| compound | theory | shortest distance across [Å] | interface dipole [eV] |
|---|---|---|---|
| hexagonal ScB2(10-11)/rhombohedral Bi4Te3(10-11) | r2SCAN+rVV10 | 2.25 | -0.72 |